Computed values

* Mg30FeVO32 (P4/mmm): Boltzmann equation in r2SCAN+U (remark: without scattering by spins) κ_L,max/κ_L,min at 300 K from the r²SCAN+U phonon BTE 1.00, minimum over directions of the lattice thermal conductivity κ_l at 300 K from Boltzmann transport using r2SCAN with a Hubbard U correction 28.01 W m-1 K-1, mean phonon thermal conductivity κ_ph at 300 K calculated using r2SCAN with a Hubbard U correction 28.09 W m-1 K-1
* orthorhombic YTiO3: Boltzmann equation in r2SCAN+U (remark: without scattering by spins) κ_L,max/κ_L,min at 300 K from the r²SCAN+U phonon BTE 1.09, minimum over directions of the lattice thermal conductivity κ_l at 300 K from Boltzmann transport using r2SCAN with a Hubbard U correction 5.83 W m-1 K-1, κ_l,avg (300 K, phonon BTE, r2SCAN+U) 6.03 W m-1 K-1